{"formula": "Na2CaPuF8", "sg": "I-4m2", "xc": "r2SCAN+U", "Ca-site Vzz [×10²¹ V/m²]": 0.52, "Ca-site field-gradient asymmetry parameter": 0.51, "abs(CQ) for Ca [MHz]": 0.514, "highest NQR transition frequency for Ca [MHz]": 0.107, "F-site Vzz [×10²¹ V/m²]": 4.60, "F-site field-gradient asymmetry parameter": 0.15}
{"formula": "TbHoCF2", "sg": "P3m1", "xc": "r2SCAN shifted to the HSE06 gap", "remark": "4f levels left out", "calculated absorption edge offset above Eg [eV]": 0.17, "photon energy at which the direct absorption coefficient reaches 10 μm⁻¹ [eV]": 2.19, "direct contribution to the absorption coefficient at 589 nm [per μm]": 6.5, "limiting efficiency of a 0.5-micrometre-thick solar cell based on the direct absorption spectrum [%]": 19.4}
{"formula": "monoclinic K2AgCu2Cl6", "sg": "C2/m", "xc": "r2SCAN+U+rVV10", "abs. cross section per particle volume (small sphere in water, 400–700 nm) [μm²/μm³]": 4.9, "abs. cross section per particle volume (small sphere in water, 700–1350 nm) [μm²/μm³]": 7.9}
{"formula": "hexagonal LaIr4Zn", "sg": "P-6m2", "xc": "r2SCAN", "V/N [Å^3/atom]": 17.6}
{"formula": "cubic Pd2AuSb", "sg": "Fm-3m", "xc": "r2SCAN", "abs. cross section per particle volume (small sphere in water, 400–700 nm) [μm²/μm³]": 18, "abs. cross section per particle volume (small sphere in water, 700–1350 nm) [μm²/μm³]": 7.3}
{"formula": "Ba5Ag4In", "sg": "P4/mmm", "xc": "r2SCAN", "5p orbital population per Ba atom (occupied states)": 6.0, "barium 5p band centre (filled states only, Fermi level at zero) [eV]": -14.33, "4d orbital population per Ag atom (occupied states)": 9.9, "silver 4d band centre (filled states only, Fermi level at zero) [eV]": -4.86, "5s orbital population per In atom (occupied states)": 1.7, "indium 5s band centre (filled states only, Fermi level at zero) [eV]": -4.95}
{"formula": "orthorhombic ScNbNi6", "sg": "Pmm2", "xc": "r2SCAN", "V/N [Å^3/atom]": 12.3}
{"formula": "CoMn(PO4)2", "sg": "P1", "xc": "r2SCAN+U shifted to the HSE06 gap", "n∞": 1.97, "high-frequency dielectric constant": 3.88, "refractive index n (λ = 589 nm)": 2.16, "static electronic birefringence": 0.040, "birefringence at a wavelength of 589 nm": 0.128, "photon energy at which the direct absorption coefficient reaches 1 μm⁻¹ [eV]": 2.22}
{"formula": "orthorhombic Y2ScMg", "sg": "Cmmm", "xc": "r2SCAN", "product of resistivity and electron mean free path along the least favourable axis [×10⁻¹⁶ Ω m²]": 28.2}
{"formula": "SmCo3B2", "sg": "P6/mmm", "xc": "r2SCAN", "remark": "4f moments left out", "fractional change in magnetic moment per fractional change in volume": 3.08, "bulk modulus B [GPa]": 200}
{"formula": "tetragonal Ba2Zn4InSn3", "sg": "P-4m2", "xc": "r2SCAN", "5p orbital population per In atom (occupied states)": 2.7, "indium 5p band centre (filled states only, Fermi level at zero) [eV]": -2.64, "5s orbital population per Sn atom (occupied states)": 1.7, "tin 5s band centre (filled states only, Fermi level at zero) [eV]": -7.39, "5p orbital population per Sn atom (occupied states)": 3.8, "tin 5p band centre (filled states only, Fermi level at zero) [eV]": -2.41}
{"formula": "monoclinic CuAg8In2", "sg": "C2/m", "xc": "r2SCAN", "5p orbital population per In atom (occupied states)": 2.5, "indium 5p band centre (filled states only, Fermi level at zero) [eV]": -3.46}